Computed values

According to GGA-PBE, a sheet of GeBiSbTe4 (remark: doubtful) has an electron affinity of 4.88 eV.
According to optB88-vdW, a sheet of Ge2SSe has an electron affinity of 3.34 eV.
According to DFT-LDA, a sheet of GeSb2Se2Te2 (+0.75% uniaxial strain along a shortest lattice vector) (remark: doubtful) has an electron affinity of 5.84 eV.
According to GGA-PBE, an atomically thin sheet of Bi4Se3Te3 has an electron affinity of 4.77 eV.
According to r²SCAN, an atomically thin sheet of GeS2Se2Sn (uniaxial strain of +2% parallel to the shortest primitive vector, no Poisson relaxation) has an electron affinity of 5.73 eV.
At the r²SCAN level, an atomically thin sheet of HfSeTe (both in-plane lattice constants changed by +1.5%) (remark: doubtful) shows an electron affinity of 4.64 eV.
According to SCAN, a sheet of In2SeS (remark: doubtful) has an electron affinity of 4.48 eV.
At the r²SCAN level, a sheet of TiBr2 (+1.2% uniaxial strain along a shortest lattice vector) shows an electron affinity of 4.28 eV.
At the GGA-PBE level, an atomically thin sheet of Bi2MnTe4 shows an electron affinity of 4.05 eV.
At the r2SCAN+SOC level, an atomically thin sheet of MoO2 (molybdenum dioxide) shows an electron affinity of 5.86 eV.
According to GGA-PBE, an atomically thin sheet of Br5Cr2I (both in-plane lattice constants changed by -2%) (remark: doubtful) has an electron affinity of 4.40 eV.
According to SCAN, an atomically thin sheet of GaSSeTl (remark: doubtful) has an electron affinity of 4.13 eV.